First-principles data

When cubic PbSe (100) on top of orthorhombic BaTiO3 (100) is calculated with r2SCAN+rVV10, the ideal work of separation is 0.600 J m-2, the d_min (film–substrate) is 2.56 Å and the interfacial dipole energy is -0.118 eV.
We ran r2SCAN on the (001) surface of NaCuTa2O6 (P42/nmc) (remark: may be polar) and found that its surface energy γ is 1.23 J m-2.
When Pt2InSn (P-6m2, no. 187) is calculated with r2SCAN, the net magnetic moment μ is 0.00 Bohr magnetons per atom.
We ran r2SCAN+rVV10 on rhombohedral Sb (0001) on top of hexagonal Si3N4 (10-10) (remark: this method failed a lab check: work of separation) and found that its ideal work of separation is 1.07 J m-2.